Computed values

formula, symmetry, theory, result
Ba₃B₆O₁₁F₂, P2₁, r²SCAN, elastic stiffness C44 64.5 GPa; elastic stiffness C55 56.1 GPa; elastic stiffness C66 44.6 GPa; elastic stiffness C15 22.5 GPa; elastic stiffness C25 9.0 GPa; elastic stiffness C35 5.8 GPa
ZrNi₅P, P4/mmm, r²SCAN, elastic stiffness C11 266 GPa; elastic stiffness C12 171 GPa; elastic stiffness C13 142 GPa; elastic stiffness C33 274 GPa; elastic stiffness C44 58.2 GPa; elastic stiffness C66 86.7 GPa
HfTi₂Ni₂Pd₂As₄, Pm, r²SCAN, elastic stiffness C44 69.7 GPa; elastic stiffness C55 51.4 GPa; elastic stiffness C66 71.0 GPa; elastic stiffness C15 1.0 GPa; elastic stiffness C25 3.0 GPa; elastic stiffness C35 2.8 GPa
Sc₆C₂AsS₃, C2/m, r²SCAN, elastic stiffness C44 99.7 GPa; elastic stiffness C55 81.3 GPa; elastic stiffness C66 77.9 GPa; elastic stiffness C15 4.6 GPa; elastic stiffness C25 -1.9 GPa; elastic stiffness C35 0.9 GPa
Co₃Ni₇, Amm2, r²SCAN, elastic stiffness C11 299 GPa; elastic stiffness C12 161 GPa; elastic stiffness C13 187 GPa; elastic stiffness C22 301 GPa; elastic stiffness C23 183 GPa; elastic stiffness C33 305 GPa
NdIrGe, Pnma, r²SCAN, elastic stiffness C11 173 GPa; elastic stiffness C12 89.6 GPa; elastic stiffness C13 95.3 GPa; elastic stiffness C22 206 GPa; elastic stiffness C23 127 GPa; elastic stiffness C33 180 GPa
FeSn2(BO3)2, C2/m, r²SCAN+U+rVV10, elastic stiffness C11 80.1 GPa; elastic stiffness C12 37.3 GPa; elastic stiffness C13 24.4 GPa; elastic stiffness C22 108 GPa; elastic stiffness C23 9.8 GPa; elastic stiffness C33 41.6 GPa
ScPd₅Pt₆, Immm, r²SCAN, elastic stiffness C44 84.9 GPa; elastic stiffness C55 112 GPa; elastic stiffness C66 81.8 GPa
Ca₄Rh₂Ag, I4/mmm, r²SCAN, elastic stiffness C11 90.9 GPa; elastic stiffness C12 38.4 GPa; elastic stiffness C13 27.7 GPa; elastic stiffness C33 93.6 GPa; elastic stiffness C44 16.5 GPa; elastic stiffness C66 28.3 GPa
SrAgGa2Si, Imm2, r²SCAN, elastic stiffness C11 114 GPa; elastic stiffness C12 39.9 GPa; elastic stiffness C13 45.2 GPa; elastic stiffness C22 110 GPa; elastic stiffness C23 35.8 GPa; elastic stiffness C33 133 GPa
Hf₃NiAu₂Al₃, P-62m, r²SCAN, elastic stiffness C11 236 GPa; elastic stiffness C12 100 GPa; elastic stiffness C13 128 GPa; elastic stiffness C33 214 GPa; elastic stiffness C44 111 GPa
Mg₂RhIrSn₄, Amm2, r²SCAN, elastic stiffness C11 165 GPa; elastic stiffness C12 79.3 GPa; elastic stiffness C13 64.5 GPa; elastic stiffness C22 138 GPa; elastic stiffness C23 73.9 GPa; elastic stiffness C33 171 GPa
La₂MoO₄(SeO₃)₂, P-1, r²SCAN, elastic stiffness C44 35.2 GPa; elastic stiffness C55 40.7 GPa; elastic stiffness C66 39.6 GPa; elastic stiffness C14 0.2 GPa; elastic stiffness C15 -6.2 GPa; elastic stiffness C16 12.6 GPa
C₁₂H₂₂ClNO₄, P2₁, r²SCAN+rVV10, elastic stiffness C44 9.9 GPa; elastic stiffness C55 6.7 GPa; elastic stiffness C66 8.6 GPa; elastic stiffness C15 -0.2 GPa; elastic stiffness C25 0.5 GPa; elastic stiffness C35 -1.7 GPa
Sr2MgSb2, Cmc21, r²SCAN+rVV10, elastic stiffness C11 82.0 GPa; elastic stiffness C12 26.5 GPa; elastic stiffness C13 25.2 GPa; elastic stiffness C22 61.4 GPa; elastic stiffness C23 23.8 GPa; elastic stiffness C33 37.8 GPa
LaY5Ag6, Cmmm, r²SCAN, elastic stiffness C44 29.1 GPa; elastic stiffness C55 31.4 GPa; elastic stiffness C66 22.4 GPa